Calculated properties

diamond cubic Si in Fd-3m, Pd on Si's site, charge +1, spin 1/2, about C3v symmetry, nucleus: Si with 4 Si at 2.35 to 2.36 Å, 3.76 Å from the atom with the most spin, mean of 3 alike by HSE06 (remark: the isotropic part lacks core polarization) => isotropic ²⁹Si hyperfine coupling a -19.9 MHz, axial ²⁹Si hyperfine coupling b (A∥ = a + 2b) -4.47 MHz
aqueous cleavage of the Ge-Ge bond of Ge(GeH3)(OH)2-GeH3 (a cluster model of germanium) by F⁻ with NH4⁺, 3 further explicit waters, etchant at 1 mol/L, its parts already together, associative path by ωB97M-V/SMD//B3LYP-D4 (remark: this method missed its lab check) => Gibbs energy of the product complex relative to the separated reactants (25 °C) 31.5 kJ/mol
adsorbate-free Si(001)-(2×1) strained biaxially by −3.0% in the surface plane, reaction Ga (adatom) + Si (top layer) → Ga (top layer) + Si (adatom) (incorporation of an adatom), 2.22 nm² cell by RPBE//r2SCAN+rVV10 (remark: not checked against measurements) => incorporation energy (negative if favourable) 0.43 eV
reaction H2* → 2 H* on Ni/Si-terminated NiSi(111) precovered with 2.6 Si per nm², 1.16 nm² cell by harmonic transition-state theory on RPBE//rev-vdW-DF2 => log10 of the forward rate constant in s⁻¹ (200 °C) 3.5, log10 of the forward rate constant in s⁻¹ (300 °C) 4.5, log10 of the forward rate constant in s⁻¹ (400 °C) 5.1, log10 of the backward rate constant in s⁻¹ (300 °C, per site at unit coverages) 3.2, log10 of the reaction probability per collision from the gas (300 °C) -7.2
lanthanum-doped wurtzite Al₀.₇₅Sc₀.₂₅N (16.7% of cation sites), (0001) film at +1% biaxial strain, one quasi-random Al28Sc12La8N48 cell by r2SCAN+rVV10 (remark: not checked against measurements) => lattice constant a 3.397 Å, lattice constant c 5.151 Å
α-aluminum(III) oxide, nickel interstitial (Niᵢ) by r2SCAN with HSE06 band edges (remark: a lower state may be missing; less sure for a partly filled d or f shell; an unsure finite-size correction; the host's gap may be too narrow) => transition level above valence band (+3/+2) 0.99 eV, transition level below conduction band (+3/+2) 7.12 eV
a-InGaZnO (In:Ga:Zn = 1:3:2), Ga atom (with a share of the trapped electrons; neighbours O at 1.85, 1.85 and 1.86 Å; nearest metal In at 2.67 Å; 1.6 Å from the defect) at an O vacancy (charge 0; the missing O was bonded to 2 In, 1 Ga and 1 Zn; nearest metals In at 1.4 Å, Ga at 1.6 Å, In at 2.5 Å, Zn at 2.6 Å and Ga at 3.7 Å) by r²SCAN (remark: not checked against measurements; a learned potential made the glass; with the core hole its sign may differ) => initial-state Ga 1s binding-energy shift (relative to its element's mean in the defect-free film) 0.00 eV, initial-state Ga 1s binding-energy shift (relative to the same atom without the defect) 0.40 eV
the reaction 3 Ir(EtCp)(cod)(g) + 5 SiH3N(CH3)2(g) → Ir3Si5(s) + 3 cyclo[C(CHCH3)CHCHCHCH](g) + 3 CHCCCH(g) + 17/2 C2H2(g) + 5 HCN(g) + 28 H2(g), cod: 1,5-cyclooctadiene by optB88-vdW//rev-vdW-DF2 (remark: this method missed its lab check, putting depositions too far uphill) => electronic reaction energy 44.74 eV, reaction free energy with each gas at 1 bar (200 °C) 11.55 eV, reaction free energy with each gas at 1 bar (300 °C) 5.92 eV, reaction free energy with each gas at 1 bar (400 °C) 0.22 eV
o-hafnium(IV) oxide in Pca2₁, orthorhombic, oxygen-site vacancy (V(O)), on the O site with 4 Hf neighbours at a mean 2.18 Å, net spin 0 μB at charge +2 and 1 μB at charge +1, in a metastable form at charge +1 by HISS + one-dimensional multiphonon theory with HSE06 coupling (remark: from an extrapolated curve; other routes probably dominate; near or past the s-wave limit, so it only shows fast capture; such values missed their lab check badly, and real capture can be far faster) => direct multiphonon capture cross-section at 300 K (electron capture at charge +2) 1.9e-15 cm²
hydroxyl-covered β-Ga₂O₃(010) (5.8 bridging and 5.8 terminal OH/nm²) after OH-to-Br ligand exchange at 0.7 sites/nm², reaction OH(surface) + HBr(g) → Br(surface) + H2O(g), 1.37 nm² cell by HSE06//r2SCAN+rVV10 (remark: not checked against measurements) => mean reaction energy (from zero up to this coverage) -0.68 eV
SiBrI₃/t-WSi₂(112) (Si-terminated) by optB88-vdW//rev-vdW-DF2 (remark: the same calculation in rev-vdW-DF2 missed its lab check on binding energies; an adsorbate has partly split; some starts fell apart, so it may be short-lived) => harmonic free energy of adsorption at 10 Pa (200 °C) -0.94 eV, harmonic free energy of adsorption at 10 Pa (300 °C) -0.69 eV, harmonic free energy of adsorption at 10 Pa (400 °C) -0.43 eV
Ta in Im-3m, (320) surface, unreconstructed, vicinal to (110) by PBEsol (remark: not checked against measurements) => surface energy 2.74 J/m² [lab value: Ta (Im-3m): mean surface energy 2.5 J/m² (solid at melting point)]
gold (Au), copper on a lattice site (Cu(Au)) by RPBE (remark: the same calculation in PBEsol missed its lab check) => isotropic principal value of the elastic dipole (positive if it expands the crystal) -3.9 eV
[Co(C₆H₄NO₂)(H₂O)₄]+ in aqueous media, octahedral, quartet, ligand bound by 1 carboxyl O and 1 ring N; ligand, in any protonation state: picolinate by B3LYP-D4/C-PCM with no outer waters => highest harmonic wavenumber 3832 cm-1
reaction SiHCl* → SiH* + Cl* on MnP-type RhSi(011) by non-spin-polarized r2SCAN+rVV10//rev-vdW-DF2 (remark: the same calculation in rev-vdW-DF2 missed its lab check; these minima needn't be the lowest) => forward barrier from the local minimum just before the transition state 0.343 eV, reverse barrier from the local minimum just after the transition state 0.475 eV
3C-SiC in F-43m, Te on C's site, charge +1, 1 unpaired electron, no free-carrier scattering by HSE06 (partly with r2SCAN force constants) + T-matrix and Boltzmann transport (remark: the same calculation in r2SCAN missed its lab check on dopants that give free carriers; the defect's scattering is probably a little low; leaves out scattering by the defect's spin or reorientation; may not be converged in the phonon mesh) => threshold defect concentration (lowering the lattice thermal conductivity at 300 K by 10%) 1.5e+18 cm⁻³, threshold defect concentration (lowering the lattice thermal conductivity at 300 K by 50%) 3.7e+19 cm⁻³